First-principles data

[RPBE//r²SCAN+rVV10] hydroxylated (0001) surface of wurtzite-type ZnO, bearing 5.6 bridging OH groups per square nanometre, reaction O-H* + ZrCp(NMe2)3 → O-Zr(C5H5)(NMe2)2* + HNMe2 (first ligand exchange), lateral cell area of 1.08 nm² (remark: not checked against measurements; the polar slab has an unscreened field): adsorption energy before reaction (negative if bound) = 0.45 eV, E_rxn at the most stable site found (separated products vs. separated reactants) = -1.02 eV